We ran r²SCAN on YCu6O8 (space group Fm-3m) and found that its volume is 13.1 Å³/atom. When a (11-23) slab of GeSb2Br2 (space group P-3m1) is calculated with r2SCAN+rVV10, the surface energy is 0.37 J/m2. When NaMgZnAlTe4 (space group Pc) is calculated with HSE, the calculated band gap is 2.68 eV. When LiAl5Sb4Te2 (space group Cm) is calculated with r2SCAN+rVV10, the volume is 29.2 Å³/atom. We ran HSEsol on LiCd5InS7 (space group Pm) and found that its calculated band gap is 2.03 eV. We ran r²SCAN on Al2Si6C7O (space group Pmc21) and found that its shear modulus is 165 GPa and its Young's modulus is 393 GPa. When Sc5Se6S2 (space group P21) is calculated with r2SCAN+rVV10, the volume is 23.6 Å³/atom. We ran r2SCAN+U on Ce7Y2Pt2Pa2O24 (space group Immm) and found that its formation energy is -3.50 eV/atom. When Y5CuTe4 (space group I4/m) is calculated with r2SCAN+rVV10, the density is 6.03 g/cm³, the energy above competing phases is 33 meV/atom, the cohesive energy is 4.89 eV/atom and the states at Fermi level is 0.32 per eV per atom. When Lu2HfS5 (space group C2/m) is calculated with r2SCAN+D4, the formation energy is -2.12 eV/atom. We ran r2SCAN+rVV10 on HgZn15Ga2Al2S16Cl12 (space group P2) and found that its density is 3.69 g/cm³, its energy above competing phases is 25 meV/atom and its cohesive energy is 3.32 eV/atom. When Sr3HfGe2O9 (space group P-3m1) is calculated with r²SCAN, the calculated least direct gap is 3.40 eV. We ran r2SCAN+rVV10 on Mg8MoCd8Sn15As31Se (space group P1) and found that its shear modulus is 24 GPa and its Young's modulus is 63 GPa. When Y15Zr22N40 (space group R-3m) is calculated with r²SCAN, the magnetic moment is 0.00 μB/atom. We ran r²SCAN on a (110) slab of Rh2ZnGe (space group Fm-3m) and found that its surface energy is 1.21 J/m2. We ran r²SCAN on Mn3FeCo4 (space group P4/mmm) and found that its density is 8.25 g/cm³, its energy above competing phases is 48 meV/atom, its cohesive energy is 4.31 eV/atom and its states at Fermi level is 0.64 per eV per atom. When the (10-1) surface of NiAlO2 (space group C2/m) is calculated with PET-MAD, on structures that it relaxed and DFT didn't (remark: on (10−1), O next to Ni, H to O), the barrier to splitting gaseous H2O by a learned potential, which relaxed the structures is 0.21 eV, the barrier to splitting adsorbed H2O by a learned potential, which relaxed the structures is 0.89 eV, the transition-state energy for splitting H2O by a learned potential, which relaxed the structures is 0.21 eV and the energy of H2O's fragments side by side by a learned potential, which relaxed the structures is 0.20 eV. We ran r²SCAN on SrBeGeO4 (space group P63) and found that its volume is 12.8 Å³/atom. We ran r2SCAN+rVV10 on a P_S center in AgCuGaBS4 (space group Pc) and found that its room-temperature width of the acceptor's emission band is 0.22 eV. When La5Al3Ti3O18 (space group P3) is calculated with HSE, the magnetic moment is 0.00 μB/atom. When a (001) slab of Pd3Be2P (space group P4/mmm) is calculated with RPBE, the adsorption energy of H by RPBE is -0.14 eV, the adsorption energy of S by RPBE is -0.36 eV and the adsorption energy of H less that of S by RPBE is 0.22 eV. We ran r²SCAN on a (01-15) slab of Ni3Al2Si2 (space group R-3m) (without spin polarization) and found that its surface energy is 1.30 J/m2. We ran r2SCAN+rVV10 on CsRbC2O4 (space group P21/c) and found that its volume is 17.4 Å³/atom. When NaTaN2 (space group Pna21) is calculated with r²SCAN, the magnetic moment is 0.00 μB/atom. When RbBiSe2 (space group P63/mmc) is calculated with r2SCAN+rVV10, the density is 5.93 g/cm³, the energy above competing phases is -40 meV/atom and the cohesive energy is 3.09 eV/atom. When Cu16Be7SnGe8Te32 (space group P-4) is calculated with HSEsol, the magnetic moment is 0.00 μB/atom. When Ga(NH3)(NH2)F2 (space group Pc) is calculated with r2SCAN+rVV10, the volume is 7.5 Å³/atom. When Ca2CoMoO6 (space group P21/c) is calculated with r2SCAN+U, the shear modulus is 72 GPa and the Young's modulus is 186 GPa. We ran r²SCAN on LaAlSi (space group I41md) and found that its magnetic moment is 0.00 μB/atom. We ran r²SCAN on Li15CuAl16O32 (space group P2) and found that its depth of the self-trapped hole's level is 2.19 eV and its hole self-trapping energy is 1.13 eV. When Mg2BN2Br (space group P-6m2) is calculated with r2SCAN+rVV10, the formation energy is -1.20 eV/atom. When a (110) slab of neodymium sesquioxide (space group Ia-3) is calculated with r²SCAN, the adsorption energy of whole CH4 in r2SCAN is -0.35 eV.